Calculated properties

Within DFT-r2SCAN, FGe4H5Rh4Sr4Th [No. 119] is found to have a density of 6.43 g/cm^3, a cohesion energy of 4.34 eV atom⁻¹ and a DOS at E_F of 0.305 per eV per atom.
Within r2SCAN+rVV10, In2Mo3N6Zn [No. 160] is found to have a density of 7.69 g/cm^3, an E_hull (compound itself excluded from the hull) of 74 meV per atom, a cohesion energy of 4.85 eV atom⁻¹ and a DOS at E_F of 0.38 per eV per atom.
Within DFT-r2SCAN, CoReTb [No. 63] is found to have a density of 13.01 g/cm^3 and a DOS at E_F of 0.67 per eV per atom.
Within r2SCAN+rVV10, Cu3Rb2Se3 [No. 63] is found to have a density of 4.36 g/cm^3, an E_hull (compound itself excluded from the hull) of 95 meV per atom, a cohesion energy of 3.38 eV atom⁻¹ and a DOS at E_F of 0.23 per eV per atom.
C6CaLa2 [No. 14] was studied in DFT-r2SCAN, where its density equals 4.44 g/cm^3, its E_hull (compound itself excluded from the hull) equals -26 meV per atom and its cohesion energy equals 6.50 eV atom⁻¹.
ClK3Se2Te [No. 38] was studied in r2SCAN+rVV10, where its density equals 3.18 g/cm^3, its E_hull (compound itself excluded from the hull) equals 50 meV per atom and its cohesion energy equals 3.01 eV atom⁻¹.
Within DFT-r2SCAN, gamma-CuI [F-43m] is found to have a density of 5.79 g/cm^3, an E_hull (compound itself excluded from the hull) of 22 meV per atom and a cohesion energy of 2.77 eV atom⁻¹. Measurements on it find a density of 5.62 g/cm³ (marshite, 298 K) and a cohesive energy of 2.65 eV per atom.
ordered In0.5Al0.5F2 [No. 26] was studied in DFT-r2SCAN, where its density equals 4.28 g/cm^3, its E_hull (compound itself excluded from the hull) equals 27 meV per atom and its cohesion energy equals 4.75 eV atom⁻¹.